Computed values

We ran HSE06 on r2SCAN geometries on a Ga atom (bonded to 4 O; 3.36 Å from the defect) at interstitial H (charge +1; as a hydroxyl; nearest metals Zn at 2.4 Å, Zn at 2.5 Å, Zn at 2.7 Å, In at 3.1 Å and Ga at 3.4 Å) in low-density a-InGaZnO₄ model with ρ = 5.53 g·cm⁻³ (remark: such values missed their lab check; a learned potential made the glass; includes a lasting rearrangement of the glass) and found that its gallium-71 quadrupolar coupling C_Q is -20.2 MHz.
When a Ga atom (bonded to 6 O; 3.67 Å from the defect) at interstitial H (charge -1; as H on metal; nearest metals Ga at 1.6 Å, Ga at 2.5 Å, Ga at 2.6 Å, Ga at 2.8 Å and Ga at 3.7 Å) in amorphous Ga₂O₃ is calculated with HSE06 on r2SCAN geometries (remark: such values missed their lab check; a learned potential made the glass; usually not the lowest form at this charge; includes a lasting rearrangement of the glass), the gallium-71 quadrupolar coupling C_Q is -22.8 MHz.